{"formula": "N_O-H complex near the amorphous Al2O3/bixbyite In2O3(001) interface", "case": "2.5 Å inside the bixbyite In2O3 layer, measured from interface 1", "xc": "HISS", "remark": "one site in one model; shallow levels aren't counted; the passivant doesn't stay bonded at the defect; its depth differs with its charge", "equilibrium charge state (E_F at the VBM of bixbyite-phase In2O3) [e]": 4, "stable charge state with the Fermi level at the conduction band minimum of bixbyite In2O3 [e]": 0.00}